(110) face of bare tungsten, ordered monolayer of the alkyne C20H38 (R-C≡CH → RCC* + ½ H2, R = octadecyl), 4.72 × 10¹⁴ molecules/cm², 1 per cell by optB88-vdW on rev-vdW-DF2 geometries (remark: this kind of calculation missed its lab check; such changes were mostly too negative; noisy by about 0.05 eV) => change in work function on coating -1.08 eV
amorphous In-Ga-Zn-O (In:Ga:Zn = 1:1:2), O atom (bonded to 1 In, 1 Ga and 1 Zn; 1.95 Å from the defect) at interstitial H (charge +1; as a hydroxyl; nearest metals Ga at 2.3 Å, Zn at 2.4 Å, Ga at 2.7 Å, Zn at 2.9 Å and Ga at 3.6 Å) by DFT-r2SCAN (remark: such values missed their lab check; a learned potential made the glass) => quadrupole coupling C_Q of ¹⁷O -3.78 MHz, field-gradient asymmetry η 0.75